DFT results

| Compound | Space group | System | Functional | Remark | Result | lab value |
|---|---|---|---|---|---|---|
| tetragonal BaCu2Si2 | I4/mmm | - | DFT-r2SCAN | - | integrated solar absorptance A_sol of an optically flat surface 47 %; plasmonic figure of merit −ε′/ε″ at 633 nm 0.00; reflectivity at 633 nm 42 %; T_vis (daylight, 10 nm thick film) 41 %; reflectance difference between polarizations at 633 nm 9 points; ratio of the two largest principal plasma energies (smaller/larger) 0.84 | - |
| half-Heusler MgNiSb | F-43m | - | r²SCAN+rVV10 | - | ρ 6.26 g cm⁻³; E_compound − E_competing phases -49 meV atom⁻¹; cohesive energy 3.61 eV per atom; DOS(EF) 0.47 per eV per atom | - |
| orthorhombic Ba2HfWO7 | Ama2 | - | r²SCAN+rVV10 | - | formation energy -3.25 eV per atom | - |
| orthorhombic WMoAs2Se2 | Amm2 | - | r²SCAN, of the electrons alone, at long wavelengths | - | refractive index 4.358; optical birefringence 0.674 | - |
| rhombohedral K3Ag3N2 | R-3m | - | DFT-HSE06 | - | calculated bandgap 1.74 eV | - |
| rhombohedral NaSnP | R3m | - | r²SCAN+rVV10 | - | total (electronic + ionic) dielectric constant 13.9 | - |
| SrBe3P3 | P42mc | - | DFT-r2SCAN | - | V/N 16.5 Å³ per atom | - |
| monoclinic Ho6BiSbO6 | Cm | temperature: 300 | DFT-r2SCAN | - | κL along the highest-κ direction at 300 K (r2SCAN, BTE) 2.16 W/(m K); r2SCAN-BTE orientationally averaged lattice thermal conductivity at 300 K in the isotopically pure limit 1.70 W/(m K); four-phonon scattering fraction for heat-carrying modes at 300 K from the Boltzmann transport equation with r2SCAN 18 %; cutoff MFP giving half of the total lattice thermal conductivity at 300 K by the BTE with the r2SCAN meta-GGA 19.3 nm; phononic thermal conductivity κph parallel to the crystallographic a axis at 300 K from the BTE at the r2SCAN level 1.59 W/(m K); phonon thermal conductivity along b at 300 K from r²SCAN Boltzmann transport calculations 2.16 W/(m K) | - |
| TaO2(ClO2) | P21 | - | r²SCAN+rVV10 | - | V/N 14.3 Å³ per atom | - |
| hexagonal La2Mg3Zn | P63/mmc | - | DFT-r2SCAN | the magnetic order is undecided | total magnetic moment per atom 0.08 μB per atom | - |
| K2LiAlH6 | Fm-3m | - | r²SCAN+rVV10 | - | ρ 1.69 g cm⁻³; E_compound − E_competing phases -23 meV atom⁻¹; cohesive energy 2.50 eV per atom | K2LiAlH6 (R-3m): density 1.571 g/cm³ |
| monoclinic Na3Sb2Br9 | C2 | - | at 0 K, r²SCAN | - | largest clamped electro-optic coefficient 40.35 pm/V; highest clamped EO figure of merit n³r 400.8 pm/V; maximum clamped EO figure of merit n³r/εr (εr in the field direction) 45.71 pm/V | - |
| cubic Pd2CuSb | Fm-3m | - | DFT-r2SCAN | - | total magnetic moment per atom 0.00 μB per atom | - |
| monoclinic NaBeSnF7 | P21/c | - | r²SCAN+rVV10 | - | calculated hydrostatic band-gap deformation potential (∂Eg/∂ ln V) 0.59 eV; dE_g/dP -43.7 meV per GPa; calculated change in the minimum direct gap per unit volumetric strain 0.59 eV | - |
| triclinic MgHgPO4 | P-1 | - | r²SCAN+rVV10 | - | total magnetic moment per atom 0.00 μB per atom | - |
| Ra3Au2 | R-3m | - | DFT-r2SCAN | - | calculated bandgap 0.00 eV | - |
| orthorhombic AgSbI4 | Imma | - | r²SCAN+rVV10 | - | ρ 5.52 g cm⁻³; E_compound − E_competing phases 20 meV atom⁻¹; cohesive energy 2.28 eV per atom | - |
| rhombohedral Li2GeWO6 | R3 | - | DFT-HSE06 | - | formation energy -2.03 eV per atom | - |
| rhombohedral CsYTe2 | R-3m | - | DD-RSH-CAM with spin-orbit coupling | - | calculated minimum direct energy gap less the fundamental gap with the dielectric-dependent range-separated hybrid DD-RSH-CAM 0.50 eV | - |
| rhombohedral Y5C3 | R-3m | - | r²SCAN+rVV10 | - | V/N 21.6 Å³ per atom | - |
| antifluorite Rh2As | - | - | phonons alone in r²SCAN, at 300 K | - | mean free path of conduction electrons at 300 K with the r2SCAN meta-GGA 23.1 nm | - |
| orthorhombic Ca2CdP2 | Cmc21 | - | r²SCAN+rVV10 | - | piezoelectric d coefficient for hydrostatic loading 6.9 pC/N; minimum principal piezoelectric strain coefficient for a field along the polar axis -12.3 pC/N; largest shear component of the piezoelectric tensor dij 25.6 pC/N; maximum thickness-shear electromechanical coupling coefficient k² 9.3 % | - |
| Ruddlesden-Popper distrontium titanate | I4/mmm | - | r²SCAN+rVV10 | - | ratio of the larger to the smaller of the average electron and hole effective masses 2.55 | - |
| Ba2PbTiO6 | Fm-3m | - | DFT-r2SCAN | - | pressure coefficient of the mean refractive index -6.63 10⁻³ per GPa; maximum stress-optic coefficient 4.71 per TPa; maximum M2 (longitudinal acoustic mode) 5.66 10⁻¹⁵ s³/kg; highest value of the Brillouin figure n⁷p²/(ρv) 246.7 10⁻⁹ m² s/kg | - |